DFT results

Within PBEsol, BiPd in Cmc21 is found to have a formation energy per atom of -0.28 eV atom⁻¹.

Within PBE+rVV10L, HfTiV₂O₈ in Imm2 (remark: doubtful: it includes the strain energy of another functional's geometry) is found to have a formation energy per atom of -2.84 eV atom⁻¹.